{"formula": "In substituting for S in free-standing monolayer 2H-MoS2", "xc": "DFT-HSE06", "remark": "a lower bound, as the guest's own compounds aren't counted; not checked against measurements", "E_form (neutral, Mo-rich, solid In reservoir) [eV]": 1.43, "E_form (neutral, S-rich, solid In reservoir) [eV]": 2.90}
{"formula": "zinc-blende AlP", "sg": "F-43m", "case": "Sn on P's site", "xc": "DFT-HSE06", "remark": "not checked against measurements", "lowest stable charge state [e]": -1}
{"formula": "Ni2ScSi2", "sg": "I4/mmm", "case": "structure optimized with r2SCAN", "xc": "PBEsol + Boltzmann transport with a constant relaxation time", "remark": "the same calculation in r2SCAN missed its lab check on Hall coefficients for a constant mean free path", "low-field ordinary Hall constant at 295 K for a field applied along the a direction (positive if hole-like) [×10⁻¹⁰ m³/C]": 1.31, "RH (ordinary, B → 0, B ∥ c, T = 295 K, negative if electron-like) [×10⁻¹⁰ m³/C]": -0.979, "direction-averaged initial slope dρ_H/dB of the ordinary Hall resistivity at 295 K (negative if electron-like) [×10⁻¹⁰ m³/C]": 0.547}
{"formula": "interstitial Ni in amorphous CaMgSi2O6", "case": "charge state 0, averaged over the lowest-energy site in each cell", "xc": "DD-PBE0 on r²SCAN geometries", "remark": "not checked against measurements; a learned potential made the glass", "dissolution energy with respect to a free Ni atom [eV]": -0.93}
{"formula": "hydroxylated hexagonal La2O3(0001), with 10.0 OH per nm²", "case": "etch step *La + *OH + HBr(g) → *La-Br + H2O(g) (HBr turning OH into H2O), 1.20 nm^2 surface supercell", "xc": "rev-vdW-DF2//r²SCAN+rVV10", "remark": "not checked against measurements; a better way to the gas may need less; a higher saddle may lie on the way; a lower path may exist; the saddle covers only a later part of the step; the saddle may be that of another motion; the surface has many forms, and lower ones may exist; the surface is metastable, as it has a lower form", "overall energy barrier, desorption included (largest energy rise from any state to any later state) [eV]": 0.89}
{"formula": "an adlayer of atomic F on Si-terminated hexagonal MoSi2(10-11)", "case": "1.07 nm² cell", "xc": "r²SCAN+rVV10//rev-vdW-DF2", "remark": "not checked against measurements; the surface itself rearranges; at best metastable in rev-vdW-DF2; may be far too high, as forms that rebuild the surface were set aside", "average formation energy per adsorbate at a coverage of 15.0 nm⁻², relative to gas-phase F2 [eV]": -4.19, "average formation energy per adsorbate at a coverage of 16.9 nm⁻², relative to gas-phase F2 [eV]": -4.13, "average formation energy per adsorbate at a coverage of 19.7 nm⁻², relative to gas-phase F2 [eV]": -4.06}
{"formula": "gas-phase reaction VO(OMe)3 → VO(OMe)2 + OMe", "xc": "a collision-limit estimate on PBE0-D3(BJ)", "remark": "not checked against measurements", "log10 of the upper-bound first-order rate constant (s⁻¹) in the high-pressure limit at 200 °C": -17.4, "log10 of the upper-bound first-order rate constant (s⁻¹) in the high-pressure limit at 300 °C": -10.9, "log10 of the upper-bound first-order rate constant (s⁻¹) in the high-pressure limit at 400 °C": -6.4}
{"formula": "wurtzite AlN with Hf on 6.25% of the cation sites and compensating vacancies on 2.08% of the cation sites", "case": "(0001) film at 0% biaxial strain, one quasi-random Al44Hf3N48 cell", "xc": "DFT-PBEsol", "remark": "the same calculation in r2SCAN+rVV10 missed its lab check", "ε∞,⊥": 4.78, "high-frequency relative permittivity ε∞ along c": 5.02}
{"formula": "substitutional nitrogen impurity (N_O) in an amorphous oxide of Ga and Zn in the atomic ratio 1:5", "case": "oxygen position formerly bound to one gallium (1.87 Å) and three zinc atoms (2.02, 2.03, 2.12 Å)", "xc": "HSE06 (relaxed in HSE06)", "remark": "a learned potential made the glass; not checked against measurements, and a related check on crystals missed; the RPA puts such levels lower in energy; one site in one model", "(+/-) charge transition level below the CBM [eV]": 1.20}
{"formula": "a-Ta2O5 (4.7 OH/nm²)", "case": "bis(ethylcyclopentadienyl)ruthenium adsorbed on a full inhibitor layer of trimethoxy(propyl)silane (bound by Si(nPr)(OMe)3 + H* → SiC5H13O2* + CH4O; 1.6 per nm²), surface cell area 1.27 nm², p = 10 Pa", "xc": "transition-state theory on rev-vdW-DF2//r²SCAN+rVV10", "remark": "not checked against measurements; one patch of a glass that a learned potential made; the slab has a lower form; with estimated vibrations", "log10 of the equilibrium fractional coverage of the molecular (non-dissociated) precursor state at 250 °C, ignoring its reactions": -7.1}
{"formula": "isolated neutral Li–Mn diatomic system", "case": "lowest electronic state located, positive if the negative end points away from Mn", "xc": "scalar-relativistic r²SCAN", "dipole at 0.3 Å internuclear separation [D]": 1.85, "dipole at 0.35 Å internuclear separation [D]": 1.99, "dipole at 0.4 Å internuclear separation [D]": 2.18, "dipole at 0.45 Å internuclear separation [D]": 2.33, "dipole at 0.5 Å internuclear separation [D]": 2.49, "dipole at 0.6 Å internuclear separation [D]": 2.66}
{"formula": "Mo(111) surface reaction step N(CH3)2(s) + N2H4(s) → HN(CH3)2(s) + NH2NH(s), with (s) denoting an adsorbed surface species", "xc": "r²SCAN+rVV10//rev-vdW-DF2", "remark": "not checked against measurements", "energy change of the surface reaction, each species adsorbed on its own [eV]": -0.51}